Computed values

- palladium (Fm-3m), He interstitial migration, under 1 bar of He, as if the solution stayed dilute and no compound formed: PBEsol + harmonic transition-state theory on rescaled r²SCAN geometries and vibrations (remark: not checked against measurements; run without spin, though r2SCAN would give the crystal moments; rough, as the barrier is comparable to kT) log10 of the permeability in atoms/(m s) (100 °C) -37.4, log10 of the permeability in atoms/(m s) (400 °C) -13.5, log10 of the permeability in atoms/(m s) (800 °C) -2.4
- silicon (Fd-3m), He interstitial at the Lomer dislocation, Burgers vector 1/2⟨110⟩, line along ⟨110⟩, glide plane (001), core structure: 5/7 ring, one defect per 15.4 Å of line: HSE06 on r²SCAN geometries (remark: the same calculation in r2SCAN missed its lab check; the crystal between the cell's cores is strongly sheared) binding energy to the dislocation (positive if they attract, charge 0) 0.66 eV
- gas-phase reaction Cu(dmp) → Cu + dmp, dmp: 3-dimethylaminopropyl: CCSD(T)//PBE0-D3(BJ) (remark: not checked against measurements; the program warned about an electronic state) bond dissociation enthalpy at 298 K 277.3 kJ/mol
- F-substituted β-Ga2O3(010) (rearranged, initially clean, 7.3 O replaced per nm², 2 F per replaced O), removal of one surface atom as GaF3(g), 1.37 nm² cell: r²SCAN+rVV10 (remark: not checked against measurements; a rebuilt layer, which a real surface needn't reach; an upper bound) removal energy (at the easiest site found, with any ligands taken from the surface) 3.83 eV
- the reaction Ru(cymene)(chd)* → Ru(cyclo[C(C(CH3)2)CHCHC(CH3)CHCH])(chd)* + H* on Ru(0001) precovered with 7.5 O per nm², 1.59 nm² cell, chd: 1,3-cyclohexadiene, cymene: p-cymene: harmonic transition-state theory on rev-vdW-DF2 (remark: this method missed its lab check on clean surfaces' barriers; any barrier to entering the layer is left out; may be too fast, as any rise to the separated fragments isn't counted) log10 of the reaction probability per collision from the gas (300 °C, if the layer doesn't block it) -0.1
- amorphous ternary oxide containing indium and gallium in a mole ratio of 1 to 2, O atom (bonded to 1 In and 3 Ga; 3.86 Å from the defect) at interstitial H (charge +1; as a hydroxyl; nearest metals Ga at 2.2 Å, Ga at 2.4 Å, Ga at 2.7 Å, Ga at 2.7 Å and Ga at 2.8 Å): r2SCAN (remark: such values missed their lab check; a learned potential made the glass; includes a lasting rearrangement of the glass) quadrupole coupling C_Q of ¹⁷O -2.41 MHz, field-gradient asymmetry η 0.28
- bulk diffusion of O in Mo: r²SCAN+rVV10 (remark: the same calculation in r2SCAN missed its lab check; the path in the bulk is nearly flat, and its top is unsure) migration barrier of the interstitial O 0.01 eV
- In dangling bond (back-bonded to two P and one O) near the Al2O3/In-terminated InP(001) interface, 0.5 Å into the InP from interface 1, the upper cation-terminated (001) face of InP against Al2O3, total charge 0, reaction: In• + HCl → In-Cl + H: HISS (remark: one path at one site in one model; the released atom ends up bonded, not free; not checked against measurements) energy of the initial state relative to the neutral dangling bond alone and HCl in the gas -0.03 eV
- amorphous ternary oxide containing indium and gallium in a mole ratio of 1 to 1, In atom (bonded to 5 O; 3.51 Å from the defect) at an O vacancy holding one H (charge -1; as H on metal; the missing O was bonded to 2 In and 2 Ga; nearest metals Ga at 1.9 Å, In at 2.1 Å, In at 2.2 Å, Ga at 2.3 Å and Ga at 3.6 Å): r2SCAN (remark: not checked against measurements; a learned potential made the glass; metals trap two of the electrons, and in HSE06 such forms are almost never as stable as charge +1; without the cell's charged background, about 0.2 eV higher per unit of positive charge; with the core hole its sign may differ) initial-state In 1s binding-energy shift (relative to its element's mean in the defect-free film) -0.42 eV, initial-state In 1s binding-energy shift (relative to the same atom without the defect) -0.08 eV
- wurtzite CdS (P63mc), Bi on S's site: DD-RSH-CAM (remark: spin-orbit coupling matters here, and is left out; this method missed its lab check) transition level above valence band (+3/+1) 1.01 eV, transition level below conduction band (+3/+1) 1.80 eV, transition level above valence band (+1/0) 1.28 eV, transition level below conduction band (+1/0) 1.53 eV, transition level above valence band (0/-1) 1.83 eV, transition level below conduction band (0/-1) 0.98 eV
- α-cristobalite SiO2(101) with 4.9 single silanols per nm², etch step (*NH)SiF(CH3)2 + H2O(g) → *NH2 + SiF(CH3)2(OH)(g) (H2O breaking the last Si-N back bond), 1.63 nm² cell: RPBE//r²SCAN+rVV10 (remark: r2SCAN+rVV10 missed its lab check on barriers) activation barrier (from the adsorbed state) 1.24 eV, transition-state energy (relative to the separated reactants) 1.04 eV, reverse barrier (from the adsorbed products) 1.48 eV
- zinc-blende GaAs (F-43m), Ga on As's site next to Si on As's site, charge +1, spin 1, about Cs symmetry, nucleus: As with 4 Ga at 2.43 to 2.47 Å, 4.03 Å from the atom with the most spin, mean of 2 alike: HSE06 (remark: the ground state is unsure) quadrupole coupling eQVzz/h of ⁷⁵As 20.7 MHz, field-gradient asymmetry η 0.59, net spin on the atom (in its Voronoi cell) 0.052 electrons, net s spin on the atom (in its PAW sphere) 0.002 electrons, net p spin on the atom (in its PAW sphere) 0.028 electrons, net d spin on the atom (in its PAW sphere) 0.001 electrons